Calculated properties

ordered Rb0.6Na0.4I in Immm, No. 71
functional: DFT (r2SCAN)
conduction-band effective mass: 0.31 m0

lead mercury zinc sulfide (PbHg3ZnS5) in R3m, No. 160
functional: MS1
conduction-band effective mass: 0.08 m0

SnC5Si2 in I-4, No. 82
functional: TASK
conduction-band effective mass: 0.53 m0

ordered Cs0.5Rb1.5Se in P-4m2, No. 115
functional: DFT-PBEsol
conduction-band effective mass: 0.31 m0

ordered In0.375Ga0.625Sb in I-4m2, No. 119
functional: hybrid DFT (HSE06)
conduction-band effective mass: 0.03 m0

LaInSe2 in Pmn21
functional: DFT (r2SCAN)
conduction-band effective mass: 2.24 m0

ordered PbS0.25Se0.25Te0.5 in R-3m, No. 166
functional: DFT (LDA)
remark: doubtful: the gap is so narrow that the bands may be inverted
conduction-band effective mass: 0.10 m0

ordered In0.2Ga0.6Al0.2N in R3m, No. 160
functional: DFT (r2SCAN)
conduction-band effective mass: 0.17 m0